the gas-phase reaction Hf(CH3O)3Cp + HOSiH2OSiH2OH → Hf(OSiH2OSiH2OH)(CH3O)3 + CpH, second reactant: a molecular model of a pair of neighbouring silanols; surface modeled: silica; transition-state theory with Eckart tunneling on ωB97M-V//ωB97X-D3(BJ) (remark: not checked against measurements; a proton relay through the neighboring OH wasn't searched, and can be far lower; another of the model's groups binds in the highest saddle, which may lie too low); base-10 logarithm of the limiting high-pressure rate constant k∞ in cm³ molecule⁻¹ s⁻¹ at 100 °C -16.6; base-10 logarithm of the limiting high-pressure rate constant k∞ in cm³ molecule⁻¹ s⁻¹ at 200 °C -16.7; base-10 logarithm of the limiting high-pressure rate constant k∞ in cm³ molecule⁻¹ s⁻¹ at 300 °C -16.7; base-10 logarithm of the limiting high-pressure rate constant k∞ in cm³ molecule⁻¹ s⁻¹ at 400 °C -16.7
gas-phase ligand exchange between Al(CH3)2Cl and SiH2Cl2 to form AlH(CH3)Cl and SiHCl2CH3; transition-state theory with Eckart tunneling on PBE0-D3(BJ)//ωB97X-D3(BJ) (remark: not checked against measurements); base-10 logarithm of the limiting high-pressure rate constant k∞ in cm³ molecule⁻¹ s⁻¹ at 100 °C -25.2; base-10 logarithm of the limiting high-pressure rate constant k∞ in cm³ molecule⁻¹ s⁻¹ at 200 °C -23.2; base-10 logarithm of the limiting high-pressure rate constant k∞ in cm³ molecule⁻¹ s⁻¹ at 300 °C -21.9; base-10 logarithm of the limiting high-pressure rate constant k∞ in cm³ molecule⁻¹ s⁻¹ at 400 °C -21.0
gas-phase silylation reaction Ti(CH3)Cl3 + Si2H6 → Ti(SiH3)(CH3)Cl2 + SiH3Cl; transition-state theory with Eckart tunneling on CCSD(T)//ωB97X-D3(BJ) (remark: not checked against measurements; its basis overbinds saddles with such heavy atoms, so the barrier is probably too low); base-10 logarithm of the limiting high-pressure rate constant k∞ in cm³ molecule⁻¹ s⁻¹ at 100 °C -40.4; base-10 logarithm of the limiting high-pressure rate constant k∞ in cm³ molecule⁻¹ s⁻¹ at 200 °C -35.0; base-10 logarithm of the limiting high-pressure rate constant k∞ in cm³ molecule⁻¹ s⁻¹ at 300 °C -31.5; base-10 logarithm of the limiting high-pressure rate constant k∞ in cm³ molecule⁻¹ s⁻¹ at 400 °C -29.0
gas-phase reaction HfCpCl3 + Si(OH)(CH3)(OSiH3)2 → Hf(OSi(CH3)(OSiH3)2)Cl3 + CpH, second reactant: a molecular model of a silanol beside a methyl; surface modeled: a low-k organosilicate; transition-state theory with Eckart tunneling on ωB97M-V//ωB97X-D3(BJ) (remark: not checked against measurements; another of the model's groups binds in the highest saddle, which may lie too low); base-10 logarithm of the limiting high-pressure rate constant k∞ in cm³ molecule⁻¹ s⁻¹ at 100 °C -25.5; base-10 logarithm of the limiting high-pressure rate constant k∞ in cm³ molecule⁻¹ s⁻¹ at 200 °C -24.1; base-10 logarithm of the limiting high-pressure rate constant k∞ in cm³ molecule⁻¹ s⁻¹ at 300 °C -23.0; base-10 logarithm of the limiting high-pressure rate constant k∞ in cm³ molecule⁻¹ s⁻¹ at 400 °C -22.3
gas-phase reaction Hf(CH3O)(MeCp)2(CH3) + cyclo[NHSiH2NHSiH2] → Hf(NHSiH2NHSiH2CH3)(CH3O)(MeCp)2, second reactant: a molecular model of a silazane ring of two Si; surface modeled: silicon nitride; transition-state theory with Eckart tunneling on ωB97M-V//ωB97X-D3(BJ) (remark: not checked against measurements; a structure keeps a stray imaginary mode); base-10 logarithm of the limiting high-pressure rate constant k∞ in cm³ molecule⁻¹ s⁻¹ at 100 °C -26.2; base-10 logarithm of the limiting high-pressure rate constant k∞ in cm³ molecule⁻¹ s⁻¹ at 200 °C -24.3; base-10 logarithm of the limiting high-pressure rate constant k∞ in cm³ molecule⁻¹ s⁻¹ at 300 °C -22.9; base-10 logarithm of the limiting high-pressure rate constant k∞ in cm³ molecule⁻¹ s⁻¹ at 400 °C -22.0
gas-phase reaction SiCl3(CH2CH2CH3) + Si(OCH3)(OSiH3)3 → SiCl2(OCH3)(CH2CH2CH3) + SiCl(OSiH3)3, second reactant: a molecular model of a methoxy group; surface modeled: silica; transition-state theory with Eckart tunneling on PW6B95-D3(BJ)//ωB97X-D3(BJ) (remark: not checked against measurements; part of the path wasn't followed, so the barrier may be higher); base-10 logarithm of the limiting high-pressure rate constant k∞ in cm³ molecule⁻¹ s⁻¹ at 100 °C -31.2; base-10 logarithm of the limiting high-pressure rate constant k∞ in cm³ molecule⁻¹ s⁻¹ at 200 °C -28.5; base-10 logarithm of the limiting high-pressure rate constant k∞ in cm³ molecule⁻¹ s⁻¹ at 300 °C -26.6; base-10 logarithm of the limiting high-pressure rate constant k∞ in cm³ molecule⁻¹ s⁻¹ at 400 °C -25.3
gas-phase reaction Hf(MeCp)2(CH3)2 + Si(NH2)4 → Hf(MeCp)2(CH3)(NH2) + Si(CH3)(NH2)3, second reactant: a molecular model of an amino group; surface modeled: silicon nitride; transition-state theory with Eckart tunneling on PW6B95-D3(BJ)//ωB97X-D3(BJ) (remark: not checked against measurements; another of the model's groups binds in the highest saddle, which may lie too low; part of the path wasn't followed, so the barrier may be higher); base-10 logarithm of the limiting high-pressure rate constant k∞ in cm³ molecule⁻¹ s⁻¹ at 100 °C -26.7; base-10 logarithm of the limiting high-pressure rate constant k∞ in cm³ molecule⁻¹ s⁻¹ at 200 °C -24.7; base-10 logarithm of the limiting high-pressure rate constant k∞ in cm³ molecule⁻¹ s⁻¹ at 300 °C -23.4; base-10 logarithm of the limiting high-pressure rate constant k∞ in cm³ molecule⁻¹ s⁻¹ at 400 °C -22.5
gas-phase reaction HfCpCl3 + Si(NH2)(OSiH3)3 → Hf(NHSi(OSiH3)3)Cl3 + CpH, second reactant: a molecular model of an amino group on oxide; surface modeled: silicon oxynitride; transition-state theory with Eckart tunneling on PBE0-D3(BJ)//ωB97X-D3(BJ) (remark: not checked against measurements; another of the model's groups binds in the highest saddle, which may lie too low); base-10 logarithm of the limiting high-pressure rate constant k∞ in cm³ molecule⁻¹ s⁻¹ at 100 °C -28.9; base-10 logarithm of the limiting high-pressure rate constant k∞ in cm³ molecule⁻¹ s⁻¹ at 200 °C -26.7; base-10 logarithm of the limiting high-pressure rate constant k∞ in cm³ molecule⁻¹ s⁻¹ at 300 °C -25.3; base-10 logarithm of the limiting high-pressure rate constant k∞ in cm³ molecule⁻¹ s⁻¹ at 400 °C -24.2
the gas-phase abstraction YCl3 + H → YCl2 + HCl; transition-state theory with Eckart tunneling on PBE0-D3(BJ)//ωB97X-D3(BJ) (remark: not checked against measurements); base-10 logarithm of the limiting high-pressure rate constant k∞ in cm³ molecule⁻¹ s⁻¹ at 100 °C -18.8; base-10 logarithm of the limiting high-pressure rate constant k∞ in cm³ molecule⁻¹ s⁻¹ at 200 °C -16.4; base-10 logarithm of the limiting high-pressure rate constant k∞ in cm³ molecule⁻¹ s⁻¹ at 300 °C -14.9; base-10 logarithm of the limiting high-pressure rate constant k∞ in cm³ molecule⁻¹ s⁻¹ at 400 °C -14.0
gas-phase reaction CH3CH2OH + cyclo[OSiH2OSiH2OSiH2OSiH2] → CH3CH2OSiH2OSiH2OSiH2OSiH2OH, second reactant: a molecular model of a siloxane ring of four Si; surface modeled: silica; transition-state theory with Eckart tunneling on r²SCAN-D4//ωB97X-D3(BJ) (remark: not checked against measurements); base-10 logarithm of the limiting high-pressure rate constant k∞ in cm³ molecule⁻¹ s⁻¹ at 100 °C -26.7; base-10 logarithm of the limiting high-pressure rate constant k∞ in cm³ molecule⁻¹ s⁻¹ at 200 °C -24.3; base-10 logarithm of the limiting high-pressure rate constant k∞ in cm³ molecule⁻¹ s⁻¹ at 300 °C -22.6; base-10 logarithm of the limiting high-pressure rate constant k∞ in cm³ molecule⁻¹ s⁻¹ at 400 °C -21.5
the gas-phase reaction Hf(CH3O)(MeCp)2(CH3) + Si(NH2)4 → Hf(NHSi(NH2)3)(MeCp)2(CH3) + CH3OH, second reactant: a molecular model of an amino group; surface modeled: silicon nitride; transition-state theory with Eckart tunneling on r²SCAN-D4//ωB97X-D3(BJ) (remark: not checked against measurements); base-10 logarithm of the limiting high-pressure rate constant k∞ in cm³ molecule⁻¹ s⁻¹ at 100 °C -25.3; base-10 logarithm of the limiting high-pressure rate constant k∞ in cm³ molecule⁻¹ s⁻¹ at 200 °C -23.5; base-10 logarithm of the limiting high-pressure rate constant k∞ in cm³ molecule⁻¹ s⁻¹ at 300 °C -22.2; base-10 logarithm of the limiting high-pressure rate constant k∞ in cm³ molecule⁻¹ s⁻¹ at 400 °C -21.4
formation of MoO(SiH3)(OH)Br2 from MoO2Br2 and SiH4 via gas-phase addition; transition-state theory with Eckart tunneling on r²SCAN-D4//ωB97X-D3(BJ) (remark: not checked against measurements; may be far slower at low pressure); base-10 logarithm of the limiting high-pressure rate constant k∞ in cm³ molecule⁻¹ s⁻¹ at 100 °C -36.4; base-10 logarithm of the limiting high-pressure rate constant k∞ in cm³ molecule⁻¹ s⁻¹ at 200 °C -31.6; base-10 logarithm of the limiting high-pressure rate constant k∞ in cm³ molecule⁻¹ s⁻¹ at 300 °C -28.4; base-10 logarithm of the limiting high-pressure rate constant k∞ in cm³ molecule⁻¹ s⁻¹ at 400 °C -26.0
the gas-phase ligand exchange MoOCl4 + SiH2Cl2 → MoH(O)Cl3 + SiHCl3; transition-state theory with Eckart tunneling on CCSD(T)//ωB97X-D3(BJ) (remark: not checked against measurements; its basis overbinds saddles with such heavy atoms, so the barrier is probably too low); base-10 logarithm of the limiting high-pressure rate constant k∞ in cm³ molecule⁻¹ s⁻¹ at 100 °C -24.9; base-10 logarithm of the limiting high-pressure rate constant k∞ in cm³ molecule⁻¹ s⁻¹ at 200 °C -22.9; base-10 logarithm of the limiting high-pressure rate constant k∞ in cm³ molecule⁻¹ s⁻¹ at 300 °C -21.5; base-10 logarithm of the limiting high-pressure rate constant k∞ in cm³ molecule⁻¹ s⁻¹ at 400 °C -20.5
gas-phase reaction HfCp2Cl2 + cyclo[NHSiH2NHSiH2] → Hf(cyclo[NSiH2NHSiH2])Cp2Cl + HCl, second reactant: a molecular model of a silazane ring of two Si; surface modeled: silicon nitride; transition-state theory with Eckart tunneling on r²SCAN-D4//ωB97X-D3(BJ) (remark: not checked against measurements; a structure keeps a stray imaginary mode); base-10 logarithm of the limiting high-pressure rate constant k∞ in cm³ molecule⁻¹ s⁻¹ at 100 °C -20.7; base-10 logarithm of the limiting high-pressure rate constant k∞ in cm³ molecule⁻¹ s⁻¹ at 200 °C -19.0; base-10 logarithm of the limiting high-pressure rate constant k∞ in cm³ molecule⁻¹ s⁻¹ at 300 °C -18.2; base-10 logarithm of the limiting high-pressure rate constant k∞ in cm³ molecule⁻¹ s⁻¹ at 400 °C -17.8
gas-phase ligand exchange between SiHCl3 and AlI3 to form SiHCl2I and AlClI2; transition-state theory with Eckart tunneling on ωB97M-V//ωB97X-D3(BJ) (remark: not checked against measurements); base-10 logarithm of the limiting high-pressure rate constant k∞ in cm³ molecule⁻¹ s⁻¹ at 100 °C -23.4; base-10 logarithm of the limiting high-pressure rate constant k∞ in cm³ molecule⁻¹ s⁻¹ at 200 °C -21.7; base-10 logarithm of the limiting high-pressure rate constant k∞ in cm³ molecule⁻¹ s⁻¹ at 300 °C -20.6; base-10 logarithm of the limiting high-pressure rate constant k∞ in cm³ molecule⁻¹ s⁻¹ at 400 °C -19.7
gas-phase reaction Si(CH3)2(N(CH3)2)2 + SiH(OSiH3)3 → Si(CH3)2(N(CH3)2)(Si(OSiH3)3) + HN(CH3)2, second reactant: a molecular model of a hydride; surface modeled: silica; transition-state theory with Eckart tunneling on PBE0-D3(BJ)//ωB97X-D3(BJ) (remark: not checked against measurements); base-10 logarithm of the limiting high-pressure rate constant k∞ in cm³ molecule⁻¹ s⁻¹ at 100 °C -41.3; base-10 logarithm of the limiting high-pressure rate constant k∞ in cm³ molecule⁻¹ s⁻¹ at 200 °C -36.0; base-10 logarithm of the limiting high-pressure rate constant k∞ in cm³ molecule⁻¹ s⁻¹ at 300 °C -32.5; base-10 logarithm of the limiting high-pressure rate constant k∞ in cm³ molecule⁻¹ s⁻¹ at 400 °C -30.0
oxidative addition of NH3 to Rh(acac)(CO) to form RhH(acac)(NH2)(CO) in the gas phase, acac: acetylacetonate; transition-state theory with Eckart tunneling on r²SCAN-D4//ωB97X-D3(BJ) (remark: the same calculation in ωB97M-V missed its lab check on rates; may be far slower at low pressure; the pair may be trapped as a complex); base-10 logarithm of the limiting high-pressure rate constant k∞ in cm³ molecule⁻¹ s⁻¹ at 100 °C -10.0; base-10 logarithm of the limiting high-pressure rate constant k∞ in cm³ molecule⁻¹ s⁻¹ at 200 °C -10.7; base-10 logarithm of the limiting high-pressure rate constant k∞ in cm³ molecule⁻¹ s⁻¹ at 300 °C -11.2; base-10 logarithm of the limiting high-pressure rate constant k∞ in cm³ molecule⁻¹ s⁻¹ at 400 °C -11.4
gas-phase ligand exchange Al(CH3CH(CH3)O)(CH3)2 + Si2H6 → AlH(CH3)2 + CH3CH(CH3)OSiH2SiH3; transition-state theory with Eckart tunneling on PBE0-D3(BJ)//ωB97X-D3(BJ) (remark: not checked against measurements; overstated, as the saddle lies below the reactants); base-10 logarithm of the limiting high-pressure rate constant k∞ in cm³ molecule⁻¹ s⁻¹ at 100 °C -18.0; base-10 logarithm of the limiting high-pressure rate constant k∞ in cm³ molecule⁻¹ s⁻¹ at 200 °C -16.3; base-10 logarithm of the limiting high-pressure rate constant k∞ in cm³ molecule⁻¹ s⁻¹ at 300 °C -15.8; base-10 logarithm of the limiting high-pressure rate constant k∞ in cm³ molecule⁻¹ s⁻¹ at 400 °C -15.7
gas-phase ligand exchange between SiH2Cl2 and AlH3 to form SiH3Cl and AlH2Cl; transition-state theory with Eckart tunneling on PW6B95-D3(BJ)//ωB97X-D3(BJ) (remark: not checked against measurements; overstated, as the saddle lies below the reactants); base-10 logarithm of the limiting high-pressure rate constant k∞ in cm³ molecule⁻¹ s⁻¹ at 100 °C -12.6; base-10 logarithm of the limiting high-pressure rate constant k∞ in cm³ molecule⁻¹ s⁻¹ at 200 °C -12.7; base-10 logarithm of the limiting high-pressure rate constant k∞ in cm³ molecule⁻¹ s⁻¹ at 300 °C -12.8; base-10 logarithm of the limiting high-pressure rate constant k∞ in cm³ molecule⁻¹ s⁻¹ at 400 °C -12.8
gas-phase reaction HfI4 + SiF(OH)(OSiH3)2 → Hf(OSiF(OSiH3)2)I3 + HI, second reactant: a molecular model of a silanol beside a fluoride; surface modeled: silica; transition-state theory with Eckart tunneling on PW6B95-D3(BJ)//ωB97X-D3(BJ) (remark: not checked against measurements; another of the model's groups binds in the highest saddle, which may lie too low); base-10 logarithm of the limiting high-pressure rate constant k∞ in cm³ molecule⁻¹ s⁻¹ at 100 °C -16.1; base-10 logarithm of the limiting high-pressure rate constant k∞ in cm³ molecule⁻¹ s⁻¹ at 200 °C -16.3; base-10 logarithm of the limiting high-pressure rate constant k∞ in cm³ molecule⁻¹ s⁻¹ at 300 °C -16.3; base-10 logarithm of the limiting high-pressure rate constant k∞ in cm³ molecule⁻¹ s⁻¹ at 400 °C -16.4
gas-phase reaction HfCpCl3 + SiH3NHSiH3 → Hf(N(SiH3)2)CpCl2 + HCl, second reactant: a molecular model of an imide bridge; surface modeled: silicon nitride; transition-state theory with Eckart tunneling on ωB97M-V//ωB97X-D3(BJ) (remark: not checked against measurements); base-10 logarithm of the limiting high-pressure rate constant k∞ in cm³ molecule⁻¹ s⁻¹ at 100 °C -27.0; base-10 logarithm of the limiting high-pressure rate constant k∞ in cm³ molecule⁻¹ s⁻¹ at 200 °C -24.8; base-10 logarithm of the limiting high-pressure rate constant k∞ in cm³ molecule⁻¹ s⁻¹ at 300 °C -23.4; base-10 logarithm of the limiting high-pressure rate constant k∞ in cm³ molecule⁻¹ s⁻¹ at 400 °C -22.3
the gas-phase reaction Si(CH3)3(NHSi(CH3)3) + SiF(OSiH3)3 → SiF(CH3)3 + Si(CH3)3(NHSi(OSiH3)3), second reactant: a molecular model of a fluoride; surface modeled: silica; transition-state theory with Eckart tunneling on ωB97M-V//ωB97X-D3(BJ) (remark: not checked against measurements; part of the path wasn't followed, so the barrier may be higher); base-10 logarithm of the limiting high-pressure rate constant k∞ in cm³ molecule⁻¹ s⁻¹ at 100 °C -31.5; base-10 logarithm of the limiting high-pressure rate constant k∞ in cm³ molecule⁻¹ s⁻¹ at 200 °C -28.8; base-10 logarithm of the limiting high-pressure rate constant k∞ in cm³ molecule⁻¹ s⁻¹ at 300 °C -26.9; base-10 logarithm of the limiting high-pressure rate constant k∞ in cm³ molecule⁻¹ s⁻¹ at 400 °C -25.6
the gas-phase reaction Ru(dmbd)(CO)2 + SiH3NHSiH3 → RuH(N(SiH3)2)(dmbd)(CO)2, second reactant: a molecular model of an imide bridge; surface modeled: silicon nitride; dmbd: 2,3-dimethylbutadiene; transition-state theory with Eckart tunneling on PBE0-D3(BJ)//ωB97X-D3(BJ) (remark: not checked against measurements); base-10 logarithm of the limiting high-pressure rate constant k∞ in cm³ molecule⁻¹ s⁻¹ at 100 °C -24.9; base-10 logarithm of the limiting high-pressure rate constant k∞ in cm³ molecule⁻¹ s⁻¹ at 200 °C -23.2; base-10 logarithm of the limiting high-pressure rate constant k∞ in cm³ molecule⁻¹ s⁻¹ at 300 °C -22.0; base-10 logarithm of the limiting high-pressure rate constant k∞ in cm³ molecule⁻¹ s⁻¹ at 400 °C -21.1
gas-phase abstraction Ir(MeCp)(chd) + H → Ir(cyclo[CH2CHCHCHCHCH])(MeCp) + H2, chd: 1,3-cyclohexadiene; transition-state theory with Eckart tunneling on ωB97M-V//ωB97X-D3(BJ) (remark: not checked against measurements); base-10 logarithm of the limiting high-pressure rate constant k∞ in cm³ molecule⁻¹ s⁻¹ at 100 °C -13.4; base-10 logarithm of the limiting high-pressure rate constant k∞ in cm³ molecule⁻¹ s⁻¹ at 200 °C -12.9; base-10 logarithm of the limiting high-pressure rate constant k∞ in cm³ molecule⁻¹ s⁻¹ at 300 °C -12.5; base-10 logarithm of the limiting high-pressure rate constant k∞ in cm³ molecule⁻¹ s⁻¹ at 400 °C -12.2
the gas-phase reaction Al(CH3CH(CH3)O)(CH3)2 + Si(OCH3)(OSiH3)3 → Al(OSi(OSiH3)3)(CH3CH(CH3)O)(CH3) + C2H6, second reactant: a molecular model of a methoxy group; surface modeled: silica; transition-state theory with Eckart tunneling on PW6B95-D3(BJ)//ωB97X-D3(BJ) (remark: not checked against measurements); base-10 logarithm of the limiting high-pressure rate constant k∞ in cm³ molecule⁻¹ s⁻¹ at 100 °C -38.4; base-10 logarithm of the limiting high-pressure rate constant k∞ in cm³ molecule⁻¹ s⁻¹ at 200 °C -34.3; base-10 logarithm of the limiting high-pressure rate constant k∞ in cm³ molecule⁻¹ s⁻¹ at 300 °C -31.4; base-10 logarithm of the limiting high-pressure rate constant k∞ in cm³ molecule⁻¹ s⁻¹ at 400 °C -29.4
gas-phase silylation reaction RuCl2(CO)3 + Si2H6 → Ru(SiH3)Cl(CO)3 + SiH3Cl; transition-state theory with Eckart tunneling on r²SCAN-D4//ωB97X-D3(BJ) (remark: not checked against measurements; overstated, as the saddle lies below the reactants); base-10 logarithm of the limiting high-pressure rate constant k∞ in cm³ molecule⁻¹ s⁻¹ at 100 °C -15.6; base-10 logarithm of the limiting high-pressure rate constant k∞ in cm³ molecule⁻¹ s⁻¹ at 200 °C -15.6; base-10 logarithm of the limiting high-pressure rate constant k∞ in cm³ molecule⁻¹ s⁻¹ at 300 °C -15.6; base-10 logarithm of the limiting high-pressure rate constant k∞ in cm³ molecule⁻¹ s⁻¹ at 400 °C -15.5
gas-phase abstraction Ru(chd)(CO)3 + NH2 → Ru(cyclo[CH2CHCHCHCHCH])(CO)3 + NH3, chd: 1,3-cyclohexadiene; transition-state theory with Eckart tunneling on r²SCAN-D4//ωB97X-D3(BJ) (remark: not checked against measurements); base-10 logarithm of the limiting high-pressure rate constant k∞ in cm³ molecule⁻¹ s⁻¹ at 100 °C -12.1; base-10 logarithm of the limiting high-pressure rate constant k∞ in cm³ molecule⁻¹ s⁻¹ at 200 °C -12.3; base-10 logarithm of the limiting high-pressure rate constant k∞ in cm³ molecule⁻¹ s⁻¹ at 300 °C -12.3; base-10 logarithm of the limiting high-pressure rate constant k∞ in cm³ molecule⁻¹ s⁻¹ at 400 °C -12.4
gas-phase ligand exchange between MoO2Br2 and SiH(CH3)3 to form MoH(O)2Br and SiBr(CH3)3; transition-state theory with Eckart tunneling on r²SCAN-D4//ωB97X-D3(BJ) (remark: not checked against measurements); base-10 logarithm of the limiting high-pressure rate constant k∞ in cm³ molecule⁻¹ s⁻¹ at 100 °C -26.6; base-10 logarithm of the limiting high-pressure rate constant k∞ in cm³ molecule⁻¹ s⁻¹ at 200 °C -24.2; base-10 logarithm of the limiting high-pressure rate constant k∞ in cm³ molecule⁻¹ s⁻¹ at 300 °C -22.6; base-10 logarithm of the limiting high-pressure rate constant k∞ in cm³ molecule⁻¹ s⁻¹ at 400 °C -21.4
the gas-phase protolysis Ni(CH2CHCH2)Cp + N2H4 → Ni(NH2NH)Cp + CH3CHCH2; transition-state theory with Eckart tunneling on PW6B95-D3(BJ)//ωB97X-D3(BJ) (remark: the same calculation in ωB97M-V missed its lab check on rates); base-10 logarithm of the limiting high-pressure rate constant k∞ in cm³ molecule⁻¹ s⁻¹ at 100 °C -24.6; base-10 logarithm of the limiting high-pressure rate constant k∞ in cm³ molecule⁻¹ s⁻¹ at 200 °C -22.5; base-10 logarithm of the limiting high-pressure rate constant k∞ in cm³ molecule⁻¹ s⁻¹ at 300 °C -21.1; base-10 logarithm of the limiting high-pressure rate constant k∞ in cm³ molecule⁻¹ s⁻¹ at 400 °C -20.0
gas-phase reaction Hf(N(CH3)2)3Cp + cyclo[NHSiH2NHSiH2] → Hf(cyclo[NSiH2NHSiH2])(N(CH3)2)3 + CpH, second reactant: a molecular model of a silazane ring of two Si; surface modeled: silicon nitride; transition-state theory with Eckart tunneling on PBE0-D3(BJ)//ωB97X-D3(BJ) (remark: not checked against measurements; a structure keeps a stray imaginary mode); base-10 logarithm of the limiting high-pressure rate constant k∞ in cm³ molecule⁻¹ s⁻¹ at 100 °C -27.3; base-10 logarithm of the limiting high-pressure rate constant k∞ in cm³ molecule⁻¹ s⁻¹ at 200 °C -25.0; base-10 logarithm of the limiting high-pressure rate constant k∞ in cm³ molecule⁻¹ s⁻¹ at 300 °C -23.4; base-10 logarithm of the limiting high-pressure rate constant k∞ in cm³ molecule⁻¹ s⁻¹ at 400 °C -22.3
gas-phase reaction of W(CO)5 with NH3 giving the oxidative-addition product WH(NH2)(CO)5; transition-state theory with Eckart tunneling on PW6B95-D3(BJ)//ωB97X-D3(BJ) (remark: the same calculation in ωB97M-V missed its lab check on rates; may be far slower at low pressure; the pair may be trapped as a complex); base-10 logarithm of the limiting high-pressure rate constant k∞ in cm³ molecule⁻¹ s⁻¹ at 100 °C -25.6; base-10 logarithm of the limiting high-pressure rate constant k∞ in cm³ molecule⁻¹ s⁻¹ at 200 °C -22.9; base-10 logarithm of the limiting high-pressure rate constant k∞ in cm³ molecule⁻¹ s⁻¹ at 300 °C -21.1; base-10 logarithm of the limiting high-pressure rate constant k∞ in cm³ molecule⁻¹ s⁻¹ at 400 °C -19.8
formation of Mo(SiH3O)(OH)I2 from MoO2I2 and SiH4 via gas-phase addition; transition-state theory with Eckart tunneling on r²SCAN-D4//ωB97X-D3(BJ) (remark: not checked against measurements; needs a change of spin, so may be far slower; may be far slower at low pressure; a path in another spin may be far faster); log10 k (k in cm³ molecule⁻¹ s⁻¹, 100 °C, singlet path, high-pressure limit) -35.1; log10 k (k in cm³ molecule⁻¹ s⁻¹, 200 °C, singlet path, high-pressure limit) -30.8; log10 k (k in cm³ molecule⁻¹ s⁻¹, 300 °C, singlet path, high-pressure limit) -27.8; log10 k (k in cm³ molecule⁻¹ s⁻¹, 400 °C, singlet path, high-pressure limit) -25.7